At the r2SCAN+rVV10 level, the reaction O-H* + O-TiI3* → (O)2TiI2* + HI (later ligand exchange; following O-H* + TiI4 → O-TiI3* + HI; the grafted Ti is bonded to one O and one OH of the surface) on anatase TiO2(001) ALD starting surface with 4.7 terminal hydroxyls (OH) per nm² (1.28 nm² simulation cell) shows a d(H–I) at the TS (bond formed) of 2.05 Å, a TS bond length of the O–H bond that is cleaved of 1.09 Å, a TS bond length of the Ti–I bond that is cleaved of 3.85 Å and a lower bound on the imaginary frequency of the transition state of 20 cm-1.